hydroxylated wurtzite ZnO(0001) with a bridging OH density of 5.6 × 10¹⁴ cm⁻², surface O atom (bonded to Zn, and to Ga of the adsorbate; accepting an H bond from O; 0.6 Å above the adsorbate-free surface's top heavy atom) beside the adsorbed product of the step O-H* + Ga(NMe2)3 → O-Ga(NMe2)2* + HNMe2, adsorbed at a surface density of 0.92 × 10¹⁴ per cm² by r2SCAN+rVV10 (remark: the slab has an unscreened polarization field; the product may have lower forms) → O–Zn bond length 1.89 Å, O–Ga(ads) bond length 1.78 Å, accepted H-bond length (H···acceptor, O donor) 1.89 Å